Computed values

Calculations on the band of the Si-O stretch of OH bonded to Hf and Si (one mode per cell) at the reacting site before the step O-HfBr3* + NH3 → O-HfBr2(NH2)* + HBr (earlier: HfBr4 binds at O-H and loses Br as HBr) on hydroxylated α-cristobalite SiO2(101) (single silanols, 4.9 OH/nm²) (1.6 nm² supercell) with PBEsol (remark: not checked against measurements; less sure, as it couples to atoms that were held; rough, from few k-points) yield an IR band intensity per simulation cell (sum over both field directions parallel to the surface) of 290 km/mol.
With ωB97X-D3(BJ), we obtain for gaseous BMe2(acac)⁺ (doublet, cation of: (acetylacetonato)dimethylborane) a B Hirshfeld charge of 0.25 e, a least positive partial charge on a single methyl ligand from Hirshfeld population analysis of 0.02 e, a max. Hirshfeld charge on one Me ligand of 0.21 e, a q_Hirshfeld(acac) of 0.52 e, a Hirshfeld spin on B of 0.10 and a lowest Hirshfeld spin population among the CH3 ligands of 0.07.